Computed values

When RbNa2AsO4 in I-42m is calculated with r²SCAN, the elastic shear modulus is 24 GPa and the Young modulus is 61 GPa.